We ran r2SCAN on Be on Ga's site next to Cl on O's site in β-Ga2O3 (C2/m) (charge 0, on the Ga site with 4 O at 1.84 to 1.87 Å and the O site with 3 Ga at 1.84 to 1.94 Å) and found that its Bader charge of O (mean over 3 atoms 2.1 Å from the defect's centre) is -1.43 e, its Bader charge of Ga (mean over 3 atoms 3.0 Å from the defect's centre) is 1.93 e, its Bader charge of O (one atom 3.0 Å from the defect's centre) is -1.29 e, its Bader charge of O (one atom 3.1 Å from the defect's centre) is -1.29 e, its Bader charge of Ga (one atom 3.1 Å from the defect's centre) is 1.96 e and its Bader charge of O (one atom 3.8 Å from the defect's centre) is -1.30 e.
We ran r²SCAN on r²SCAN+rVV10 geometries on an O atom (in C5CrO5; bonded to C) of the adsorbed product of the step Cr(CO)6 → Cr(CO)5* + CO on (101) face of alpha-cristobalite SiO2 carrying 4.9 hydroxyls per square nanometre as single silanols (coverage 0.61 per nm²) (remark: the product may have lower forms) and found that its Bader charge of O (ground state) is -1.17 e, its Bader charge of O (with the core hole, counting its charge) is -0.68 e and its adsorbate's gain of Bader electrons with the core hole (which overstates the charge transfer) is 0.08.